{"compound": "monoclinic Ga2AlTe3", "space_group": "C2/m, #12", "system": "holes", "method": "r2SCAN + spin-orbit coupling", "Seebeck coefficient at 300 K (doping 1e+18 per cm³) [μV/K]": 500, "Seebeck coefficient at 300 K (doping 1e+19 per cm³) [μV/K]": 305, "Seebeck coefficient at 300 K (doping 1e+20 per cm³) [μV/K]": 127, "Seebeck coefficient at 300 K (doping 1e+21 per cm³) [μV/K]": 27}
{"compound": "hexagonal MnSe", "space_group": "P6_3mc, #186", "method": "r2SCAN", "mean phonon frequency (Mn) [cm-1]": 159, "mean phonon frequency (Se) [cm-1]": 140}
{"compound": "tetragonal CoAsO4", "space_group": "I4_1md, #109", "system": "electrons", "method": "HSE06 + spin-orbit coupling", "highest power factor over relaxation time (300 K) [×10¹⁰ W/(m K² s)]": 8.9, "highest power factor over relaxation time (600 K) [×10¹⁰ W/(m K² s)]": 28, "highest power factor over relaxation time (900 K) [×10¹⁰ W/(m K² s)]": 45}
{"compound": "Cs2Pb(NO3)2Cl2", "space_group": "I41/amd", "method": "r2SCAN", "remark": "without LO-TO splitting", "top optical phonon [cm-1]": 1500}
{"compound": "triclinic BiAs2S4", "space_group": "P1, #1", "method": "HSE06 + spin-orbit coupling", "undoped conductivity over relaxation time (best conducting, 900 K) [×10¹⁸ per Ω m s]": 0.0023, "undoped conductivity over relaxation time (second, 900 K) [×10¹⁸ per Ω m s]": 0.0015, "undoped conductivity over relaxation time (third, 900 K) [×10¹⁸ per Ω m s]": 0.00095}
{"compound": "scheelite-type SrCrO4", "system": "electrons", "method": "r2SCAN + spin-orbit coupling", "Seebeck coefficient at 900 K (doping 1e+18 per cm³) [μV/K]": -816, "Seebeck coefficient at 900 K (doping 1e+19 per cm³) [μV/K]": -618, "Seebeck coefficient at 900 K (doping 1e+20 per cm³) [μV/K]": -420, "Seebeck coefficient at 900 K (doping 1e+21 per cm³) [μV/K]": -230}
{"compound": "monoclinic AgBiO2", "space_group": "P2_1/m, #11", "method": "r2SCAN+rVV10 and r2SCAN", "strongest infrared line [cm-1]": 198, "strongest infrared line's intensity [km/mol]": 800, "total infrared intensity [km/mol]": 2668, "highest polar longitudinal frequency [cm-1]": 635}
{"compound": "tetragonal BeGeAs2", "space_group": "I-42d, #122", "method": "r2SCAN", "elastic constant (C11) [GPa]": 134, "elastic constant (C12) [GPa]": 49.3, "elastic constant (C13) [GPa]": 47.3, "elastic constant (C33) [GPa]": 137, "elastic constant (C44) [GPa]": 70.7, "elastic constant (C66) [GPa]": 71.6}
{"compound": "rhombohedral Co10Ge3O16", "space_group": "R-3m, #166", "system": "T/K = 600", "method": "r2SCAN+U", "median free path (heat carriers) [nm]": 26, "median speed (heat carriers) [km/s]": 3.5, "median lifetime (heat carriers) [ps]": 6.5}
{"compound": "CuCd2InS4", "space_group": "I-42m", "system": "holes", "method": "HSE06 + spin-orbit coupling", "Seebeck coefficient at 900 K (doping 1e+18 per cm³) [μV/K]": 756, "Seebeck coefficient at 900 K (doping 1e+19 per cm³) [μV/K]": 558, "Seebeck coefficient at 900 K (doping 1e+20 per cm³) [μV/K]": 361, "Seebeck coefficient at 900 K (doping 1e+21 per cm³) [μV/K]": 172}
{"compound": "A15 Ta3Sb", "system": "electrons", "method": "HSE06 + spin-orbit coupling", "Seebeck coefficient at 900 K (doping 1e+18 per cm³) [μV/K]": 10, "Seebeck coefficient at 900 K (doping 1e+19 per cm³) [μV/K]": 10, "Seebeck coefficient at 900 K (doping 1e+20 per cm³) [μV/K]": 5, "Seebeck coefficient at 900 K (doping 1e+21 per cm³) [μV/K]": -36}
{"compound": "spinel ZnSc2S4", "method": "r2SCAN + spin-orbit coupling", "remark": "The undoped crystal's own electrons and holes change the coefficient by 10 μV/K or more up to 10¹⁸ per cm³ at 900 K, and the second set's often at heavier doping and lower temperature too. Those values hang on the gap, and on giving electrons and holes the same relaxation time. r2SCAN usually makes a gap too narrow. HSE06 gives these bands a gap of 1.53 eV", "undoped conductivity over relaxation time (600 K) [×10¹⁸ per Ω m s]": 0.00070, "undoped conductivity over relaxation time (900 K) [×10¹⁸ per Ω m s]": 0.024}